monoclinic hafnia, S substituting for O adjacent to C substituting for O / r2SCAN (remark: C_O–S_O(+4) may not be converged; a level of C_O–S_O may be missing) / binding energy (positive if they attract) (C_O(+4) + S_O(0) → C_O–S_O(+4)): 1.28 eV